crystal; space group; method; result
SrZn5; Cmcm, #63; r2SCAN; "nearest neighbours (Zn–Zn) 2.53 Å; nearest neighbours (Sr–Zn) 3.28 Å"
Ag2BeSe4Sn; I-42m, #121; r²SCAN+rVV10; "electrons per atom (filled shells, Ag 4d) 9.8; band centre from the valence band top (filled shells, Ag 4d) -3.56 eV; electrons per atom (filled shells, Sn 5s) 1.3; band centre from the valence band top (filled shells, Sn 5s) -8.43 eV; electrons per atom (filled shells, Sn 5p) 2.0; electrons per atom (filled shells, Se 4p) 4.6"